Calculated properties

compound	system	theory	remark	share of the conduction band minimum on layer 1 from the bottom [%]	share of the conduction band minimum on layer 2 from the bottom [%]	share of the conduction band minimum on layer 3 from the bottom [%]	share of the conduction band minimum on layer 4 from the bottom [%]
4L MoSe2 (AbA/BcB/CbC/BaB)	atomic planes listed from the bottom, A/B/C for anions and a/b/c for cations	HSE06 on r2SCAN+rVV10 geometries	not checked against measurements	18	38	34	9
4-layer MoS2 with AbA CaC BcB CbC stacking	atomic planes listed from the bottom, A/B/C for anions and a/b/c for cations	HSE06 on r2SCAN+rVV10 geometries	not checked against measurements	0.00	0.00	100	0.00